{"compound": "the Σ5 (430)/(100)[001] asymmetric tilt grain boundary in fcc Au", "method": "RPBE", "remark": "not checked against measurements", "work of separation into two free surfaces [J/m^2]": 0.94}
{"compound": "bare W(110)", "system": "Mo atom (in ClMo; bonded to Cl, and to 4 W of the surface) of the adsorbed product of the step MoCl3* → MoCl2* + Cl* (earlier: MoCl5 dissociates at its bond to Cl, then the fragment gives Cl to the face), coverage 0.88 per nm²", "method": "RPBE ΔSCF on r2SCAN+rVV10 geometries", "remark": "not checked against measurements; one Cl had left the Mo atom beforehand, which the equation doesn't show; the product may have lower forms; less sure for a transition metal in a compound", "Mo 3d5/2 binding energy plus the adsorbate-free surface's work function minus the 3d5/2 binding energy of Mo bonded to 6 C in gaseous molybdenum hexacarbonyl [eV]": -2.85}
{"compound": "GaP", "space_group": "F-43m", "system": "Zr on Ga's site at the antiphase boundary on (110), after sliding sideways from the ideal structure, charge +1", "method": "HSE06 on r2SCAN geometries (VASP)", "remark": "not checked against measurements; the reference site may not be converged", "E_seg at the site nearest the fault plane, negative for binding [eV]": 0.583, "ΔE_seg (most favorable site near the fault, negative = segregation favored) [eV]": -0.127}
{"compound": "C", "space_group": "Fd-3m", "system": "interstitial F, neutral, 1 unpaired electron", "method": "r2SCAN + T-matrix and Boltzmann transport", "remark": "this method missed its lab check; leaves out scattering by the defect's spin or reorientation; rough, as an atom is too loosely held to be harmonic", "300 K lattice thermal conductivity at a defect density of 1E17 cm-3 [W/m-K]": 2310, "κ_ph (T = 300 K, n_def = 1 × 10¹⁸ cm⁻³) [W/m-K]": 2200, "lattice thermal conductivity at room temperature for a defect concentration of 1 × 10¹⁹ cm⁻³ [W/m-K]": 1790, "phonon thermal conductivity at room temperature and a defect density of 1 × 10²⁰ cm⁻³ [W/m-K]": 828, "300 K lattice thermal conductivity at a defect density of 1E21 cm-3 [W/m-K]": 204}
{"compound": "aqueous-phase breaking of the Si-Cl bond of Si(OH)3-Cl by the F⁻ ion", "system": "3 further explicit waters, etchant at 1 mol/L, associative path", "method": "LC-ωPBE-D3(BJ)/SMD//B3LYP-D4", "remark": "this method missed its lab check", "ΔG_RC relative to isolated reactants (T = 25 °C) [kJ/mol]": 9.9, "activation free energy from the separated reactants to the first transition state (Si–F bond formation) at 25 °C [kJ/mol]": 34.6, "relative Gibbs energy of the intermediate adduct (25 °C, separated reactants taken as zero) [kJ/mol]": 4.9, "ΔG of TS2 vs. separated reactants (Si–Cl cleavage, 25 °C) [kJ/mol]": 8.8, "ΔG of the product complex vs. separated reactants (25 °C) [kJ/mol]": -61.7}
{"compound": "H abstraction from adsorbed SiHOC(CH3)(CHC(CH3)(O)), giving SiOC(CH3)(CHC(CH3)(O))* + H*, on Si-terminated NiSi2(111)", "method": "optB88-vdW//rev-vdW-DF2", "remark": "the same calculation in rev-vdW-DF2 missed its lab check", "activation barrier relative to the adsorbed reactant [eV]": 0.67}
{"compound": "low-density amorphous structure of InGaZnO4 at 4.75 grams per cubic centimetre", "system": "In atom (neighbours O at 2.00, 2.07, 2.08, 2.21 and 2.22 Å; nearest metal Ga at 2.96 Å; 4.88 Å from the defect) at an O vacancy (charge +1; the missing O was bonded to 2 In and 1 Ga; nearest metals Ga at 1.9 Å, In at 2.0 Å, In at 2.5 Å, Ga at 3.3 Å and In at 3.7 Å)", "method": "HSE06 on r2SCAN geometries", "remark": "not checked against measurements; a learned potential made the glass; this method's Ga and In couplings were 30 to 70% too small in two measured radicals; the isotropic part lacks core polarization; this form is never the stable one in HSE06", "a_iso(¹¹⁵In) [MHz]": 45.0, "principal hyperfine parameter A_ii of ¹¹⁵In (smallest in magnitude) [MHz]": 41.7, "middle eigenvalue of the In-115 hyperfine matrix (ordered by magnitude) [MHz]": 41.9, "principal hyperfine parameter A_ii of ¹¹⁵In (largest in magnitude) [MHz]": 51.5}
{"compound": "CoSi2 (cobalt disilicide)", "space_group": "Fm-3m", "system": "cleavage along the (311) plane, fluorite-type structure, cut between atomic planes 0.40 Å apart, with Co outermost on one side and Si on the other", "method": "PBEsol on rescaled r2SCAN geometries", "remark": "not checked against measurements; may be of another magnetic state", "relaxed cleavage energy (sum over both faces, 1×1 cell) [J/m^2]": 4.32, "rigid decohesion energy (sum over both surfaces, no relaxation) [J/m^2]": 4.94, "critical stress σ_c for rigid cleavage, estimated at the r²SCAN peak-stress opening [GPa]": 30.6}